Simulation summary

r²SCAN predicts that an O atom (bonded to 1 In, 1 Ga and 1 Zn; 3.57 Å from the defect) at interstitial H (charge -1; as H on metal; nearest metals Zn at 1.7 Å, Zn at 1.7 Å, Ga at 3.3 Å, Zn at 3.5 Å and In at 3.7 Å) in amorphous InGaZnO4 of low density (5.53 g/cm³) (remark: not checked against measurements; a learned potential made the glass; usually not the lowest form at this charge; without the cell's charged background, about 0.2 eV higher per unit of positive charge; with the core hole its sign may differ) has an initial-state O 1s binding-energy shift (relative to its element's mean in the defect-free film) of -0.26 eV and an initial-state O 1s binding-energy shift (relative to the same atom without the defect) of 0.00 eV.